Simulation summary

[r2SCAN + T-matrix and Boltzmann transport] β-Si3N4, Na_Si defect, defects of charge -3, no scattering by free electrons or holes, mean over crystal directions (remark: this method missed its lab check on dopants that give free carriers; the defect's scattering is probably a little low; this method makes the pure crystal's conductivity far too high; a defect's relative effect may be much too large): threshold defect concentration (10% decrease in lattice thermal conductivity κ_lat, 300 K) = 2.4e+18 cm^-3, threshold defect concentration (50% decrease in lattice thermal conductivity κ_lat, 300 K) = 3.3e+19 cm^-3
[PBEsol] isolated Co adatom on a pseudomorphic Ag monolayer on Mo(110) (remark: the same calculation in r2SCAN+rVV10 missed its lab check on metal adatoms; the clean slab's structure differs between functionals; the added element's arrangement is assumed): adatom adsorption energy E_ads (gas-phase atom as zero, negative if bound) = -3.112 eV
[CCSD(T)//ωB97X-D3(BJ)] gaseous Sn(O)Me2, name: dimethyloxotin (remark: not checked against measurements): first vertical ionization energy = 8.74 eV, AEA = 1.18 eV, vertical detachment energy of the anion = 2.02 eV
[LDA on r2SCAN+rVV10 geometries] Gd in place of Al at the 180° domain wall on (21-30) in wurtzite AlN, an IDB* with a kink every 2½ cells, whose step moves those kinks, charge 0, one defect per 82 Å² of wall (remark: not checked against measurements; a deeper place may be missing): energy of attraction between the defect and the domain wall (negative if they repel) = 0.046 eV